Crystal  Symmetry  System  measured  Theory  Remark  Result
(031)-oriented B1 Co1 Fe1 surface  Fmmm, #69  -  -  PBEsol  -  work function 5.0 eV
wurtzite-derived beryllium silicon nitride  -  -  -  HSE06  -  magnetic moment 0.0 μB/atom
B2 Mn1 Nb2  P4/mbm, #127  -  -  PBEsol  -  volume 11 Å³/atom
(211)-oriented Mn3 Nb12 Sn1 surface  Fm3̄, #202  -  -  r2SCAN  -  surface energy 2.3 J/m2
(100)-oriented B2 Ni2 Tc1 surface  C2/m, #12  ISPIN = 1  -  r2SCAN  -  work function 5.3 eV
Co4GeSi  Pna21  -  -  PBEsol  -  magnetic moment 0.3 μB/atom
Ti4FeC5  I4/m  -  -  r2SCAN  -  volume 10 Å³/atom
Cs3SiTe3  C2/m  (001) surface  -  r2SCAN  -  surface energy 0.2 J/m2
O6 Os2 Pb1  P3̄1m, #162  -  -  HSE06  -  theoretical least direct gap 2.22 eV
F1 Ta2  P2₁/m, #11  -  -  the learned potential PET-MAD, at its own relaxed structure and not DFT's  -  volume in a learned potential, at its own relaxed structure 15.40 Å³ per atom; formation energy in a learned potential, at its own relaxed structures -1.191 eV per atom; energy above rivals in a learned potential, at its own relaxed structures 206 meV per atom
Be3N2  Cmc21  -  Be3N2 (Ia-3): formation enthalpy = -134.5 kcal/mol (298 K)  r2SCAN  -  formation energy -1.0 eV/atom
C3 Fe1 Ni3 Tb4  Ama2, #40  -  -  r2SCAN  -  formation energy -0.3 eV/atom
Sc2Fe3Ge2Si3  P4/mnc  double counting: fixed, kelvin: 600  -  PBEsol+DMFT at 600 K with a fixed double counting, paramagnetic  -  paramagnet's gap by DMFT 0.0 eV; mass enhancement by DMFT 1.30; electronic heat capacity coefficient γ by DMFT, per formula unit 14.1 mJ/(mol K²); paramagnet's largest lasting local moment along one axis by DMFT 0.23 μB; largest instantaneous local moment along one axis by DMFT 1.68 μB
Ru3H  P6322  -  -  r2SCAN  -  formation energy 0.1 eV/atom
B2 Ba2 F14 Si1  R3, #146  -  -  r2SCAN  -  shear modulus 11 GPa; Young's modulus 31 GPa
bismuth antimonide  R3̄m, #166  -  -  r²SCAN+D4  -  shear modulus 13 GPa; Young's modulus 33 GPa
O11 Sr4 Ti4  Amm2, #38  -  -  r2SCAN  -  density 4.97 g/cm³; energy above competing phases 35 meV/atom; cohesive energy 6.33 eV/atom; states at Fermi level 0.22 per eV per atom
Ac1 Fe1 O6 Pa1 Sr1  Pc, #7  -  -  r²SCAN+U  the crystal is unstable  energy to give off O2 3.18 eV per molecule
CrFe3As3  C2/m  -  -  r²SCAN+rVV10  -  formation energy -0.1 eV/atom
orthorhombic perovskite NaVF₃  -  -  -  r²SCAN+U  -  shear modulus 31 GPa; Young's modulus 82 GPa
Br1 O6 P2 Pm1  P2₁/c, #14  -  -  r²SCAN+rVV10  4f levels left out  theoretical least direct gap 5.51 eV
Ba1 K1 Mo1 Nb1 O6  Fddd, #70  -  -  r2SCAN  -  lead of parallel spins over the best other order -44 meV per magnetic atom
Nb5Ru4B  I4/mmm  -  -  r2SCAN  -  volume 15 Å³/atom
Ni1 O3 Sr2  Immm, #71  -  -  r²SCAN+U  -  formation energy -2.4 eV/atom